## SnWO₅ in I4mm, No. 107
PBEsol results
calculated band gap: 1.75 eV

## ordered In₀.₇₅Ga₀.₂₅Te in I422, No. 97, P = 0.5 GPa
r²SCAN results
change in volume: -2.058 %

## Ag₆InSn in P4/mmm, No. 123, -1.5% isotropic strain within the (001) plane
LDA results
mean in-plane stress, positive in tension: -1.506 GPa

## elpasolite dipotassium sodium aluminum hexafluoride, -2% isotropic strain within the (111) plane
r²SCAN results
remark: doubtful
hole mass (harmonic mean over directions): 3.502 m_e